DFT results

According to ωB97X-V, an intermediate of the gas-phase ligand exchange MoI4 + BH3 → MoHI3 + BH2I (triplet, with both the old and the new bonds) has a molybdenum–iodine distance for the bond that the reaction cleaves of 2.93 Å, a Mayer bond order of the reaction's scissile Mo–I bond of 0.50, a boron–hydrogen distance for the bond that the reaction cleaves of 1.28 Å, a Mayer bond order of the reaction's scissile B–H bond of 0.67, a Mo–H distance (bond formed in the reaction) of 1.92 Å and a MBO of the Mo–H bond that forms in the reaction of 0.28.